First-principles data

formula & case & method & remark & energy of the segregated solute minus that at its most stable site in bulk Ir [eV] \\
\hline
boundary diffusion of Ti in fcc Ir along the Σ11 (113)[11̄0] symmetric tilt boundary & - & RPBE & the same calculation in r2SCAN missed its lab check & 0.00 \\
carbon interfacial diffusion at the coincidence-lattice interface of Ir(111) against N-terminated WC-type TaN(0001) & periodic interface cell with 16:13 surface cells, 13.9° between the lattices, TaN strain 2.7% × 2.7% & DFT-PBEsol & the same calculation in r2SCAN missed its lab check; an idealized interface & -1.66 \\
H diffusion along the coherent interface of Ir(111) with Ru(0001) & matched at 1:1 surface cells, rotated by 0°, Ru strained by 0.5% and 0.5% & DFT-PBEsol & the same calculation in r2SCAN missed its lab check; an idealized interface; the defect probably lies lower away from the interface & -0.35 \\
O transport along the coincidence interface of Ir(111) with α-Al₂O₃(0001), Al-terminated & periodic interface cell with 3:1 surface cells, 30° between the lattices, Al₂O₃ strain -1.1% × -1.1% & DFT-r2SCAN & this method missed its lab check; an idealized interface; the cell's two interfaces act on each other across the thin layer & -1.75 \\